Simulation summary

[harmonic transition-state theory on rev-vdW-DF2] the reaction MoF6* → MoF5* + F* on Mo(110) precovered with 7.1 F per nm², 1.12 nm² cell (remark: this method missed its lab check on clean surfaces' barriers; the layer rearranges into a higher form than its reference, and a lower one may exist; it may split as it lands; no saddle, as the path falls straight to the products; further bonds break past the saddle): log10 of the backward rate constant in site⁻¹ s⁻¹ at 300 °C and unit coverages = -1.8